Within MACE-MPA-0 (machine-learned potential), Al5AgNiRhCo2 [Amm2] is found to have a VRH shear modulus G of 59.34 GPa, a VRH-averaged elastic modulus E of 158.9 GPa, a maximum zone-centre vibrational frequency of the computational cell of 359.5 cm^-1, a ν (Hill average) of 0.339, a longitudinal sound velocity vl (polycrystalline) of 6.040 km/s and a polycrystalline shear wave velocity of 2.978 km/s.
Within r2SCAN, a (10-10) film of ScZr8 (about 7 Å thick ({11-20} on the underlying hexagonal axes), with Hf for the outermost Zr) is found to have an average DOS within approximately ±0.2 eV of the Fermi level of 1.719 states/eV per atom.